Computed values

formula; space group; system; method; remark; result
monoclinic hafnium oxide; P2_1/c, no. 14; As_Hf, charge +1, atom: O with 1 As at 1.81 Å and 2 Hf at 2.13 to 2.20 Å, 1.8 Å from the defect; DFT (r2SCAN); -; "QTAIM atomic charge of O in the ground state -1.24 e; defect-induced change in the Bader charge on oxygen 0.05 e"
LaIrP; I4_1md, no. 109; structure optimized with r2SCAN; r²SCAN + SOC; -; mean Fermi velocity vF 3.63 ×10⁵ m/s
polar orthorhombic (Pca21) ZrO2 with Zn on 6.25% of the cation sites and compensating vacancies on 3.12% of the O sites; -; stress-free, one quasi-random Zr30Zn2O62 cell, uniform polarization reversal through the tetragonal structure; DFT (PBEsol); "the same calculation in r2SCAN+rVV10 missed its lab check; real films switch at far lower fields"; "theoretical intrinsic coercivity from the steepest slope of the polarization-reversal path, forward 6.0 MV/cm; backward intrinsic coercive field (maximum-slope estimate from the switching path) 7.7 MV/cm"
Si dangling bond with one back bond each to Ge, O and Si near the SiO2/Si0.5Ge0.5(001) interface (Si0.5Ge0.5 strained to Si); -; 0.7 Å into the Si0.5Ge0.5 from interface 2, total charge 0, reaction: Si• + H2O → Si-OH + H; r²SCAN+rVV10; "one path at one site in one model; the released atom ends up bonded, not free; not checked against measurements"; "relative energy of the initial state (zero: separated neutral dangling bond and H2O gas molecule) 0.56 eV; ETS − E(DB⁰) − E(H2O, gas) 0.68 eV"
conversion of adsorbed Rh(CH3)(PF3)2 and adsorbed hydrogen into adsorbed Rh(PF3)2 and adsorbed CH4 on Rh(211); -; -; r²SCAN+rVV10//rev-vdW-DF2; "this method puts whole depositions too far uphill; the slab's lower magnetic state isn't used"; reaction energy E_rxn, non-interacting separate adsorbates -0.28 eV
the gas-phase dissociative ionization e⁻ + SiMe(NMe2)3 → Si(NMe2)3⁺ + CH3 + 2 e⁻; -; -; ωB97M-V//ωB97X-D3(BJ); not checked against measurements; thermochemical threshold Eth(0 K) 8.82 eV
gaseous SnH2(NMe2); -; name: (dimethylamido)dihydridotin; binary-encounter-Bethe (BEB) theory on Hartree-Fock orbitals with an ωB97M-V threshold; "not checked against measurements; its ionization threshold is unsure"; "Maxwellian electron-impact ionization rate coefficient at Te = 2 eV 7e-16 m³/s; Maxwellian electron-impact ionization rate coefficient at Te = 3 eV 4.1e-15 m³/s; Maxwellian electron-impact ionization rate coefficient at Te = 5 eV 2.1e-14 m³/s; Maxwellian electron-impact ionization rate coefficient at Te = 10 eV 9.8e-14 m³/s"
HCl adsorbed on the clean InAs(110) surface; -; molecularly adsorbed at 0.64 per nm²; r²SCAN+rVV10; -; "total Bader charge summed over the adsorbate atoms, net of nuclear charge -0.13 e; vacuum energy level shift on adsorption 0.05 eV"
amorphous InGaZnO_x (In/Ga/Zn molar ratio 5/1/6); -; "O atom (bonded to 1 In and 3 Zn; 3.45 Å from the defect) at an O vacancy (charge 0; the missing O was bonded to 2 In, 1 Ga and 1 Zn; nearest metals Ga at 1.6 Å, In at 1.8 Å, Zn at 2.3 Å, In at 2.7 Å and In at 3.5 Å)"; LAK on r²SCAN geometries; "such values missed their lab check; a learned potential made the glass"; ¹⁷O quadrupole coupling constant (C_Q) -1.06 MHz
near-interfacial V_O in an amorphous HfO2/In2O3 bilayer, both layers amorphous; -; 0.7 Å deep in the a-HfO2 layer measured from interface 2, bonded to 2 Hf and 2 In; TASK; "one site in one model; shallow levels aren't counted; a nearby site is lower; a lower state of another sort isn't counted; a lower structure may be missing"; stable charge state across the a-In2O3 band gap 2 e
fluorine atom bound to the bare ruthenium(0001) surface; -; surface concentration 0.99E14 cm-2; RPBE; -; d_min(F_ads-Ru_surf) 2.29 Å
gaseous BBr2⁻; -; singlet, anion of: boron dibromide; ωB97X-D3(BJ); -; "harmonic vibrational frequency of mode 1 of 3 (ascending order) 146 cm-1; harmonic vibrational frequency of mode 2 of 3 (ascending order) 418 cm-1; harmonic vibrational frequency of mode 3 of 3 (ascending order) 460 cm-1"
NaCl-type AlN with 4.17% Zn and 4.17% Si substitution on the cation sublattice; -; cell and ions relaxed to zero stress, single Al44Zn2Si2N48 SQS cell; DFT (r2SCAN); not checked against measurements; a 4.045 Å
Al(111) with one Al atom 4.7 Å below the surface replaced by Pt; -; -; rev-vdW-DF2; "this method missed its lab check on pure metals; run without spin, though it may be magnetic"; substitution energy E_sub (Pt on the Al site, elemental solid reference states) -1.82 eV
aqueous-phase reaction between H2O and Si(OH)3(SiH2OH) forming SiH3(OH) and Si(OH)4; -; undissociated species, c = 1 mol/L, pure H2O as implicit solvent only; r²SCAN-D4/SMD//B3LYP-D4; checked against only a few measurements; reaction Gibbs energy ΔrG at 25 °C -134.3 kJ mol⁻¹
dissociation of adsorbed C2H5 into adsorbed CH3CH and H on Ni(111); -; -; rev-vdW-DF2; not checked against measurements; reaction energy E_rxn, non-interacting separate adsorbates -0.27 eV
B1 tantalum carbide; -; -; rev-vdW-DF2; not checked against measurements; "Gibbs free energy of formation at 200 °C (harmonic approximation) -0.681 eV per atom; Gibbs free energy of formation at 300 °C (harmonic approximation) -0.680 eV per atom; Gibbs free energy of formation at 400 °C (harmonic approximation) -0.679 eV per atom"
freestanding (100)-oriented monoclinic ZrO2 (P21/c) thin film with a thickness of 6 cation layers; -; 1 O removed per 28 Å² of each surface, with 2 Cl added in place of each; one-shot HSE06 on r²SCAN+rVV10 orbitals and geometries; "this method missed its lab check; the k-mesh can miss a band edge"; depth of the bulk valence band maximum below the average of the two surface vacuum levels 9.64 eV
Zr3Cu2Zn; Fd-3m, no. 227; structure optimized with r2SCAN; r²SCAN + SOC; -; mean Fermi velocity vF 2.02 ×10⁵ m/s
amorphous In-Zn oxide (In:Zn = 1:5); -; "Zn atom (bonded to 4 O; 3.38 Å from the defect) at an O vacancy holding one H (charge -1; as H on metal; the missing O was bonded to 4 Zn; nearest metals Zn at 1.8 Å, Zn at 1.9 Å, Zn at 2.4 Å, Zn at 2.6 Å and Zn at 3.2 Å)"; HSE06 on r²SCAN geometries; "such values missed their lab check; a learned potential made the glass; it may ionize in a larger cell; metals trap two of the electrons, and in HSE06 such forms are almost never as stable as charge +1"; zinc-67 quadrupolar coupling C_Q -17.8 MHz
gas-phase dissociative electron attachment e⁻ + Rh(hfac) → Rh⁻ + hfac; -; hfac: hexafluoroacetylacetonato; ωB97M-V//ωB97X-D3(BJ); "not checked against measurements; a ground state's spin is unsure; an atom's spin-orbit lowering may be too small"; thermochemical threshold Eth(0 K) 2.85 eV
Cr at the Cu(111)/α-Al2O3(0001) coincidence interface with O-terminated α-Al2O3; -; one impurity atom per 0.72 nm², near-coincidence match of 13:4 surface cells, in-plane rotation 13.9°, misfit accommodated by straining Al2O3 -4.2% and -4.2%; DFT (r2SCAN); "this method missed its lab check; an idealized interface, with no sites tried inside the Al2O3; a lower, rearranged form isn't counted; the host has moments that may be an artifact; the conductor would break within itself first; the fracture surfaces are metastable; the bare oxygen-rich face may have a lower form"; "effect of solute on work of separation, per solute atom, Rice-Wang (positive = cohesion-enhancing, negative = embrittling), Cu-side fracture surface carrying the solute 3.16 eV; change in the Griffith work of interfacial separation due to the solute (solute on the Cu fracture surface) 0.70 J/m²"
polar Pca2₁ phase of ZrO2 with 6.25 cat.% Fe and compensating vacancies on 1.56% of O sites; -; cell and ions relaxed to zero stress, single Zr30Fe2O63 SQS cell; r²SCAN+rVV10; -; "mass density 5.934 g/cc; effective frequency of the polar phonons 294 cm-1"
bcc W(110)/bcc Mo(110) (2 ML)/bcc W(110) trilayer; -; from bottom to top, strain no more than 0.4%, close-packed rows aligned; DFT (r2SCAN); an idealized interface; "net Bader charge per unit area of the lower W -0.7 e/nm²; molybdenum net Bader charge per unit area 1.4 e/nm²; net sheet charge density of the upper W (Bader partitioning) -0.7 e/nm²"
gas-phase dissociative ionization e⁻ + SnCl4(OMe2) → SnCl4 + Me2O⁺ + 2 e⁻; -; -; ωB97M-V//ωB97X-D3(BJ); not checked against measurements; thermochemical threshold Eth(0 K) 10.13 eV
non-crystalline AlOF; -; ligand transfer F* + TiCl4 → Cl* + TiFCl3, which hands Cl to a top Al atom (originally bonded to 4 F and 2 O), A = 1.39 nm² per surface cell; transition-state theory on HSE06-D3(BJ)//r²SCAN+rVV10; "r2SCAN+rVV10 missed its lab check on barriers; a higher saddle may lie on the way; a lower path may exist; one site of one small amorphous model; the barrier may be largely the molecule's release from another site; the products lie above the transition state; the starting site has a lower form"; "log10 of the unimolecular rate constant in s⁻¹ at 150 °C, adsorbed state to transition state -8.6; log10 of the unimolecular rate constant in s⁻¹ at 250 °C, adsorbed state to transition state -4.7; log10 of the unimolecular rate constant in s⁻¹ at 350 °C, adsorbed state to transition state -2.0"
Si(100) (2×1) reconstructed surface with every dimer atom capped by one H; -; (1-ethyl-1,4-cyclohexadiene)(ethylbenzene)ruthenium adsorbed, cell footprint 1.18 nm², gas pressure set to 10 Pa; transition-state theory on r²SCAN+rVV10; not checked against measurements; log10 of the equilibrium fractional coverage of the molecular (non-dissociated) precursor state at 250 °C, ignoring its reactions -9.1
gaseous Ru(thd)2; -; thd: 2,2,6,6-tetramethyl-3,5-heptanedionato; r²SCAN-D4//PBE0-D3(BJ); -; singlet–triplet energy difference E(S) − E(T) 78.6 kJ mol⁻¹
alpha-alumina; -; Si_O; r²SCAN with HSE06 band edges; the host's gap may be too narrow; "E(+1/0) - E_VBM 5.05 eV; donor ionization energy (+1/0) 3.06 eV; acceptor ionization energy (0/-1) 5.62 eV; E_CBM - E(0/-1) 2.49 eV; E(-1/-2) - E_VBM 6.78 eV; E_CBM - E(-1/-2) 1.33 eV"
Si–N bond cleavage in Si(NH2)3-N(CH3)SiH3 (a cluster model of SiCN) by OH⁻ in aqueous solution; -; 3 added explicit waters, c(etchant) = 1 mol/L, along the associative path; ωB97M-V/SMD//B3LYP-D4; "this method missed its lab check; ωB97M-V's Si-N barriers are far below those from measured etch rates"; "Gibbs energy of activation at 25 °C taken as the largest increase from the reactants or any preceding minimum 64.4 kJ mol⁻¹; common logarithm of the transition-state theory (TST) rate per bond per second in 1 molar etchant at 25 °C 1.5; log_10 of the second-order transition-state theory rate constant per bond in M⁻¹ s⁻¹ (25 °C, dilute limit) 1.5"
β-phase Si3N4(0001) covered by 6.0 OH and 6.0 NH per nm²; -; "reaction EtOH → OEt* + H* (by O-H scission, opening one of the surface's Si-N bonds; EtOH = ethanol), cell footprint 1.50 nm², gas pressure set to 10 Pa"; transition-state theory on HSE06-D3(BJ)//r²SCAN+rVV10; "r2SCAN+rVV10 missed its lab check on sticking probabilities; the product can fall back, so it assumes a further step that takes 1 s; the slab has a lower form; with estimated vibrations"; "log10(net TOF / s⁻¹) at 150 °C, without competing reactions -19.0; log10(net TOF / s⁻¹) at 250 °C, without competing reactions -17.0; log10(net TOF / s⁻¹) at 350 °C, without competing reactions -16.4; log10(net TOF / s⁻¹) at 450 °C, without competing reactions -15.9"
amorphous Ta2O5 film surface with an areal OH density of 4.7/nm²; -; "reaction [C4H9O3P]H* + Ru(EtCp)2 → [C4H9O3P]Ru(EtCp)* + EtCpH (Ru(EtCp)2 = bis(ethylcyclopentadienyl)ruthenium) at a full inhibitor layer of butylphosphonic acid (bound by BuPO3H2 + OH* → PC4H10O3* + H2O; 4.7 per nm²), less one molecule per cell,, slab cell with a surface area of 1.27 nm²"; optB88-vdW//r²SCAN+rVV10; "not checked against measurements; from a constrained structure, not a true saddle; one patch of a glass that a learned potential made; the reference layer relaxed to a lower form; the slab has a lower form"; "ΔE‡ relative to the separated reactants -0.03 eV; ΔE‡ (from the adsorbed state) 0.99 eV"